{"compound": "orthorhombic In₄Te₃", "space_group": "Pnnm, No. 58", "method": "DFT (r2SCAN)", "longest In bond length in the first coordination shell [Å]": 3.624}
{"compound": "rhombohedral CrO₂", "space_group": "R3m, No. 160", "method": "r2SCAN+rVV10", "remark": "doubtful: the gap is so narrow that the bands may be crossed or inverted", "calculated min. direct gap [eV]": 1.444}
{"compound": "Si4CGe3", "space_group": "P3m1", "method": "DFT (r2SCAN)", "unit-cell parameter a [Å]": 3.710, "c [Å]": 12.39, "density [g/cm3]": 3.848, "mean nearest-neighbour distance [Å]": 2.218}
{"compound": "orthorhombic Rb₃TaSe₃Te", "space_group": "Cmc2₁, No. 36", "method": "DFT (r2SCAN)", "mean atomic volume [Å³ per atom]": 38.4}
{"compound": "Ru5Ir2Si2Ge2", "space_group": "P3m1", "method": "DFT (PBEsol)", "mean atomic volume [Å³ per atom]": 14.4}
{"compound": "rhombohedral Mn₂PdNiSb₂", "space_group": "R3m, No. 160", "system": "+2% equibiaxial strain in (0001), other strain components zero", "method": "DFT (LDA)", "total magnetic moment per atom [Bohr magnetons per atom]": 1.34}
{"compound": "Nb2MoIr3Co6", "space_group": "Pmmm", "method": "PET-OMat-S (machine-learned potential)", "mean atomic volume [Å³ per atom]": 13.1}
{"compound": "trigonal HgO", "space_group": "P3₂21, No. 154", "system": "biaxial ε∥ = -0.75%, (101̄0) plane", "method": "rev-vdW-DF2", "remark": "doubtful", "harmonic average of the effective mass of holes over crystal directions [m₀]": 1.578}
{"compound": "orthorhombic BaNi₂Ga₅", "space_group": "Immm, No. 71", "method": "vdW-DF-cx", "formation energy per atom [eV per atom]": -0.46}
{"compound": "Pb3ZnS4", "space_group": "Pmm2", "method": "DFT (PBEsol)", "formation energy per atom [eV per atom]": -0.50}
{"compound": "V2CrS4Se2", "space_group": "P3m1", "system": "+1.5% biaxial strain in the (0001) plane", "method": "rev-vdW-DF2", "relative change in the (0001) interplanar spacing [%]": -0.822}
{"compound": "orthorhombic ScPtAuCu", "space_group": "Pmmm, No. 47", "method": "WC", "remark": "doubtful: it includes the strain energy of another functional's geometry", "formation energy per atom [eV per atom]": -0.62}
{"compound": "tetragonal SmMn₂Ga₂", "space_group": "I4/mmm, No. 139", "method": "hybrid DFT (HSE06)", "remark": "not the ground state", "calculated band gap Eg [eV]": 0.00}
{"compound": "tetragonal USiS", "space_group": "P4/nmm, No. 129", "system": "+2.4% equibiaxial strain in (001), other strain components zero", "method": "HISS", "calculated band gap Eg [eV]": 0.00}
{"compound": "rhombohedral Ti₃Cr₂", "space_group": "R3̄m, No. 166", "method": "SOGGA11", "formation energy per atom [eV per atom]": 0.00}
{"compound": "monoclinic YLiGa", "space_group": "C2/m, No. 12", "method": "DFT (PBEsol)", "D(E) averaged from about 0.2 eV below to about 0.2 eV above EF [states/eV per atom]": 0.598, "Voigt–Reuss–Hill shear modulus [GPa]": 23.81, "E_VRH [GPa]": 62.18, "Poisson's ratio (Hill)": 0.305, "longitudinal wave speed cL in a polycrystal [km s⁻¹]": 4.320, "transverse elastic wave velocity in the polycrystal [km s⁻¹]": 2.286}
{"compound": "hexagonal Ta₆FeP₂", "space_group": "P6̄2m, No. 189", "system": "sheared by +1.12% between the [11̄00] and [112̄0] axes", "method": "vdW-DF-cx", "D(E) averaged from about 0.2 eV below to about 0.2 eV above EF [states/eV per atom]": 0.694}
{"compound": "tetragonal Ba₂AgCuTe₂F₂", "space_group": "P4̄m2, No. 115", "method": "DFT (PBEsol)", "electron band mass [m₀]": 0.33}
{"compound": "cubic MnIrCoGe", "space_group": "F4̄3m, No. 216", "method": "MACE-MPA-0 (machine-learned potential)", "softest optical mode frequency at q = 0 (negative if unstable) [cm-1]": 149.7}
{"compound": "tetragonal LiLa₂CuO₂S₂", "space_group": "P4̄m2, No. 115", "method": "HSE12s", "calculated band gap Eg [eV]": 3.50}
{"compound": "tetragonal Ti₃Fe₄Ga", "space_group": "P4/mmm, No. 123", "method": "DFT (PBEsol)", "remark": "without LO-TO splitting", "highest optical phonon frequency at Γ [cm-1]": 384}
{"compound": "rhombohedral PAt₃", "space_group": "R3̄, No. 148", "method": "rev-vdW-DF2", "electron band mass [m₀]": 0.24}
{"compound": "tetragonal Sr₄Ir₄Ga₂SiGe", "space_group": "I4mm, No. 107", "method": "DFT (PBEsol)", "D(E) averaged from about 0.4 eV below to about 0.4 eV above EF [states/eV per atom]": 0.477}
{"compound": "alpha-Ga₂O₃", "system": "biaxial ε∥ = +2.4%, (101̄0) plane", "method": "B3PW91", "calculated min. direct gap [eV]": 4.620, "experimental value": "unstrained Ga2O3 (corundum, R-3c): smallest direct gap = 5.32 eV"}
{"compound": "HfZrMo4O16", "space_group": "C2", "method": "AM05", "calculated min. direct gap [eV]": 2.862}
{"compound": "TiS2", "space_group": "P63/mmc", "method": "r2SCAN+D3(BJ)", "unit-cell parameter a [Å]": 3.331, "c [Å]": 12.01, "density [g/cm3]": 3.223, "mean nearest-neighbour distance [Å]": 2.435, "experimental value": "TiS2 (P-3m1): density = 3.22 g/cm³ (293 K)"}
{"compound": "trigonal Ru₃Cu₂Co₇", "space_group": "P3m1, No. 156", "method": "DFT (r2SCAN)", "calculated band gap Eg [eV]": 0.00}
{"compound": "orthorhombic FePtNi₃", "space_group": "Imm2, No. 44", "system": "constrained to the FeCoNi₃ lattice", "method": "DFT (PBEsol)", "total magnetic moment per atom [Bohr magnetons per atom]": 0.94}
{"compound": "Mg3Cd2ZnTe6", "space_group": "P-4m2", "system": "+1.5% uniaxial strain along [001], other dimensions held", "method": "hybrid DFT (HSE06)", "calculated min. direct gap [eV]": 2.266, "elastic strain energy [meV atom⁻¹]": 1.033, "tension-positive uniaxial stress [GPa]": 0.774}
{"compound": "cubic Cs₂CuAsCl₆", "space_group": "Fm3̄m, No. 225", "method": "GAM", "elastic constant C11 [GPa]": 51.63, "elastic constant C12 [GPa]": 17.31, "elastic constant C13 [GPa]": 20.63, "elastic constant C33 [GPa]": 22.44, "elastic constant C44 [GPa]": 12.52}
{"compound": "TiHfTaSe6", "space_group": "P3m1", "method": "BEEF-vdW", "mean atomic volume [Å³ per atom]": 25.1}
{"compound": "delafossite AgAlO2", "space_group": "R-3m", "method": "HLE16", "electron band mass [m₀]": 0.48}